First-principles data

AgCu<sub>2</sub>F<sub>6</sub> (C2/m, No. 12) | r²SCAN+U | average volume per atom 12.7 Å³/atom
Rb3Mg2H7 (I4/mmm) | the RPA on a reaction (on r²SCAN's orbitals, with some energies from r²SCAN) (remark: from its rivals) | average energy to remove all H<sub>2</sub> in the random phase approximation 1.20 eV per molecule
CoAs2 (P21/c) | r²SCAN | mass density 7.54 g/cm³ | energy above the convex hull of competing phases -24 meV per atom | cohesive energy E<sub>c</sub> 3.77 eV/atom [measured: density 7.2 g/cm³]
L10 FeNi (P4/mmm, No. 123) | PBEsol+DMFT at 600 K with a fixed double counting, paramagnetic | charge gap of the paramagnetic DMFT solution 0.0 eV | largest unscreened (instantaneous) local moment along one axis within DMFT 2.56 μB | DMFT local moment m<sub>loc</sub> on long timescales 2.19 μB